formula & symmetry & case & method & average lattice thermal conductivity at 300 K for a grain size of 20 nm (BTE, machine-learning potential) [W/m-K] \\
\hline
rhombohedral ZnAl$_{3}$O$_{4}$N & R3m, no. 160 & temperature: 300, grain: 20 & Boltzmann equation in PET-MAD, on a structure that the potential relaxed and DFT didn't & 9.33 \\
tetragonal Be$_{2}$GeS$_{4}$ & P$\bar{4}$2m, no. 111 & temperature: 300, grain: 20 & Boltzmann equation in PET-MAD, on a structure that the potential relaxed and DFT didn't & 6.21 \\
orthorhombic PtGeS & Pca2$_{1}$, no. 29 & temperature: 300, grain: 20 & Boltzmann equation in PET-MAD, on a structure that the potential relaxed and DFT didn't & 4.15 \\
rhombohedral ZnSi$_{2}$Se & R3m, no. 160 & temperature: 300, grain: 20 & Boltzmann equation in PET-MAD, on a structure that the potential relaxed and DFT didn't & 4.85 \\
rhombohedral ordered Ga$_{0.2}$Al$_{0.8}$N & R3m, no. 160 & temperature: 300, grain: 20 & Boltzmann equation in PET-MAD, on a structure that the potential relaxed and DFT didn't & 21.65 \\
rhombohedral NaBe$_{6}$Al$_{4}$SbO$_{15}$ & R3m, no. 160 & temperature: 300, grain: 20 & Boltzmann equation in PET-MAD, on a structure that the potential relaxed and DFT didn't & 4.36 \\
rhombohedral Ca$_{3}$Mg$_{2}$P$_{2}$S$_{2}$ & R$\bar{3}$m, no. 166 & temperature: 300, grain: 20 & Boltzmann equation in PET-MAD, on a structure that the potential relaxed and DFT didn't & 3.61 \\
MgAl2O4 & Imma & temperature: 300, grain: 20 & Boltzmann equation in PET-MAD, on a structure that the potential relaxed and DFT didn't & 12.22 \\